Simulation summary

AuGeN (No. 11); r2SCAN; density 10.42 g/cm^3; crystal binding energy relative to isolated atoms 4.08 eV atom⁻¹; total density of states (TDOS) at EF 0.123 per eV per atom
CaSc2Ni (No. 11); r2SCAN; density 3.15 g/cm^3; formation energy ΔEcp relative to the most competing phases 18 meV atom⁻¹; crystal binding energy relative to isolated atoms 3.93 eV atom⁻¹; total density of states (TDOS) at EF 0.92 per eV per atom